DFT results

| compound | space group | system | method | mean radial displacement of the defect's first coordination shell (positive outward) [Å] | largest displacement of a host atom [Å] |
|---|---|---|---|---|---|
| TiNb2As | P1 | neutral Nb-on-As antisite, 32-atom cell | r²SCAN | 0.043 | 0.220 |
| MnPd12Au3 | No. 123 | neutral Pd antisite on the Au site (site 1 of 2), supercell of 32 atoms | r²SCAN | -0.017 | 0.026 |
| Zr2VAl3 | No. 166 | neutral vanadium monovacancy, supercell of 24 atoms | r²SCAN | -0.008 | 0.073 |
| TaCl4 | C2/m | neutral Cl vacancy (site 2 of 3), 40-atom cell | r2SCAN+D3(BJ) | 0.231 | 0.431 |
| TaFePt2 | No. 123 | neutral Ta monovacancy, supercell of 32 atoms | PBEsol | -0.026 | 0.076 |
| IrAgCu2Al4 | No. 156 | neutral Ir antisite on the Al site (next to 6 Al, 4 Cu and 3 Ir), supercell of 32 atoms | r²SCAN | 0.029 | 0.678 |
| TaMoS3Se | No. 156 | neutral S monovacancy (site 6 of 6), supercell of 36 atoms | r2SCAN+D3(BJ) | 0.208 | 0.519 |
| Sc5Pd2As | Fmmm | neutral Sc vacancy (11-fold site), 32-atom cell | r²SCAN | -0.090 | 0.602 |
| Sc4In3N7 | No. 71 | neutral Sc monovacancy (site 1 of 2), supercell of 28 atoms | r²SCAN | 0.151 | 0.160 |
| Ni3Sn7 | No. 229 | neutral Sn antisite on the Ni site, supercell of 40 atoms | r²SCAN | 0.247 | 0.325 |
| Hf2Ta5MoC6 | No. 1 | neutral Hf monovacancy (site 1 of 2), supercell of 28 atoms | r²SCAN | 0.006 | 0.183 |
| HgZnC4N4S4 | P1 | neutral C-on-N antisite, 28-atom cell | r²SCAN | 0.148 | 0.165 |
| TiNi2Si2 | No. 139 | neutral Ti antisite on the Si site, supercell of 25 atoms | r²SCAN | 0.090 | 0.120 |
| InAl3N4 | Pm | neutral N vacancy (site 4 of 8), 32-atom cell | r²SCAN | -0.019 | 0.184 |
| B4N3P | No. 38 | neutral P monovacancy, supercell of 64 atoms | r²SCAN | -0.170 | 0.434 |
| In6As5Sb | P-1 | neutral In-on-As antisite (site 2 of 3), 24-atom cell | PBEsol | 0.194 | 0.231 |
| InN | I4/mmm | neutral In vacancy, under -2.4% of biaxial strain in the (001) plane, 32-atom cell | PBEsol | 0.144 | 0.185 |
| SrCaMgPAs | No. 36 | neutral As monovacancy, supercell of 60 atoms | r²SCAN | 0.037 | 0.076 |
| MgSc4Ir2Cu | No. 166 | neutral Sc monovacancy (next to 1 Cu, 4 Ir, 3 Mg and 6 Sc), supercell of 32 atoms | r²SCAN | -0.247 | 1.279 |
| MgAl4O7 | No. 15 | neutral Al monovacancy (site 1 of 2), supercell of 48 atoms | HSE06 | 0.169 | 0.372 |
| CoPtNi2 | I-4m2 | neutral Co vacancy, 32-atom cell | r²SCAN | -0.015 | 0.036 |
| Y5AgZn2 | No. 69 | neutral Zn antisite on the Ag site, supercell of 32 atoms | r²SCAN | -0.031 | 0.056 |
| ordered In0.2Ga0.8P0.5Sb0.5 | No. 8 | neutral P antisite on the In site (next to 2 P and 2 Sb), supercell of 40 atoms | r²SCAN | -0.085 | 0.265 |
| Y4AsPSe2 | No. 10 | neutral Y monovacancy (next to 1 As, 2 P and 3 Se), supercell of 32 atoms | r²SCAN | 0.032 | 0.060 |
| LaYBC2 | I4mm | neutral La vacancy, 25-atom cell | r²SCAN | 0.154 | 0.343 |
| Sc4Rh2PtGa | No. 166 | neutral Ga monovacancy, supercell of 32 atoms | r²SCAN | -0.086 | 0.098 |
| Hf5MoN6 | No. 187 | neutral Hf antisite on the Mo site, supercell of 48 atoms | r²SCAN | 0.036 | 0.036 |
| ordered Cd0.25Zn0.75S0.75Se0.25 | No. 28 | neutral Zn monovacancy (next to 2 S and 2 Se), supercell of 32 atoms | r²SCAN | -0.068 | 0.155 |
| AgGeAsO5 | No. 15 | neutral Ag monovacancy, supercell of 32 atoms | r²SCAN | 0.005 | 0.085 |
| Hf2TiCu4Si4 | No. 12 | neutral Ti antisite on the Cu site, supercell of 33 atoms | r²SCAN | 0.077 | 0.197 |
| AuCuSn2 | No. 1 | neutral Sn antisite on the Cu site (site 1 of 3), supercell of 24 atoms | r²SCAN | 0.174 | 0.241 |
| Mg2Au4Sn | C2/m | neutral Sn vacancy, 42-atom cell | r²SCAN | -0.193 | 0.815 |